## rhombohedral TaV₂WC₄ (R3m)
PBEsol results
ΔEf: -0.37 eV per atom

## hexagonal MoSe₂ (P6̄m2)
AFQMC results
atomisation energy per atom: 4.875 eV per atom
measured: MoSe2 (P63/mmc): cohesive energy 4.55 eV per atom (heats of formation)

## tetragonal AlCuO₂ (I4̄2d)
HSE06 results
remark: doubtful
computed electronic band gap: 1.56 eV

## cubic AlMn (Pm3̄m), +1.6% biaxial strain in the (110) plane, other dimensions held
optPBE-vdW results
density of states N(E) averaged over approximately EF ± 0.2 eV: 1.107 states/eV per atom
mean Fermi speed: 2.439 10⁵ m/s
spin polarization near the Fermi level: -79.72 %
largest single-site spin moment (m_max): 1.882 μ_B
strain energy: 6.613 meV/atom
average in-plane stress (tensile positive): 4.928 GPa
measured: unstrained AlMn (τ, P4/mmm): ordered moment 1.94 μB (for Mn)

## chalcopyrite Ga₀.₅Al₀.₅P
r2SCAN results
one-third of the trace of the high-frequency dielectric tensor: 8.289
n∞ (orientational average): 2.879

## rhombohedral ScLaAsTe (R3m)
OFR2 results
computed electronic band gap: 0.00 eV

## Ba2CuAgC (P4/mmm)
r2SCAN results
volume: 25.9 Å³ per atom

## orthorhombic RbSe (Immm)
BLYP results
volume: 44.9 Å³ per atom